DFT results

ordered Ga$_{0.5}$Al$_{1.5}$PBi (R3m) by DFT-LDA => wavenumber of the lowest-lying optical phonon at the Brillouin zone centre (negative if imaginary) 30.26 cm-1
chalcopyrite InAuS$_{2}$, on the lattice of AgInS2 by GGA-PBEsol => wavenumber of the lowest-lying optical phonon at the Brillouin zone centre (negative if imaginary) -26.10 cm-1
Cs2K2Mg4Bi3Sb (I4mm) by r²SCAN => wavenumber of the lowest-lying optical phonon at the Brillouin zone centre (negative if imaginary) 51.68 cm-1
MoP (I4$_{1}$md) by PET-OMat-S (machine-learned potential) => wavenumber of the lowest-lying optical phonon at the Brillouin zone centre (negative if imaginary) 149.0 cm-1
Pt$_{8}$Co (I4/mmm) by PET-OMat-S (machine-learned potential) => wavenumber of the lowest-lying optical phonon at the Brillouin zone centre (negative if imaginary) 85.82 cm-1
SnSi$_{5}$ (I$\bar{4}$m2) by WC => wavenumber of the lowest-lying optical phonon at the Brillouin zone centre (negative if imaginary) 80.28 cm-1
PbGe$_{7}$ (I$\bar{4}$2m) by GFN1-xTB (tight binding) => wavenumber of the lowest-lying optical phonon at the Brillouin zone centre (negative if imaginary) 46.45 cm-1
Cu$_{2}$GaYTe$_{4}$ (P2/m) by PET-OMat-S (machine-learned potential) => wavenumber of the lowest-lying optical phonon at the Brillouin zone centre (negative if imaginary) -59.23 cm-1
MoW$_{2}$Ta$_{2}$ (I4mm), +3% uniaxial strain along [100] by SevenNet-l3i5 (machine-learned potential) => wavenumber of the lowest-lying optical phonon at the Brillouin zone centre (negative if imaginary) 81.56 cm-1
B2 RhAl (Pm-3m), -2% biaxial strain in the (111) plane by DFT-LDA => wavenumber of the lowest-lying optical phonon at the Brillouin zone centre (negative if imaginary) 275.6 cm-1
Fr2WOCl5 (I4mm), +1% biaxial strain in the (001) plane by r²SCAN => wavenumber of the lowest-lying optical phonon at the Brillouin zone centre (negative if imaginary) 24.23 cm-1
MoNi2 (Immm), on the lattice of MoPt2 by HSE => wavenumber of the lowest-lying optical phonon at the Brillouin zone centre (negative if imaginary) 91.78 cm-1
columbite TiO$_{2}$, +1.8% shear strain between [001] and [100] by GGA-PBEsol => wavenumber of the lowest-lying optical phonon at the Brillouin zone centre (negative if imaginary) 144.8 cm-1, one-third of the trace of the high-frequency dielectric tensor 7.442, long-wavelength refractive index n$_{∞}$ averaged over polarisation directions 2.728 [measured: unstrained TiO2 (phase not stated): refractive index = 2.555 (single crystal, at 690.7 nm, 298 K); unstrained TiO2 (rutile, P42/mnm): electronic permittivity = 7.33 (low temperature)]
ScSbO$_{4}$ (I4$_{1}$/a) by MACE-MPA-0 (machine-learned potential) => wavenumber of the lowest-lying optical phonon at the Brillouin zone centre (negative if imaginary) -99.27 cm-1
KInSTe (Cc), on the lattice of AgInSTe by GGA-PBEsol => wavenumber of the lowest-lying optical phonon at the Brillouin zone centre (negative if imaginary) 44.20 cm-1
D0a Cu$_{3}$Ti, -1% uniaxial strain along [010] by GGA-PBEsol => wavenumber of the lowest-lying optical phonon at the Brillouin zone centre (negative if imaginary) 118.9 cm-1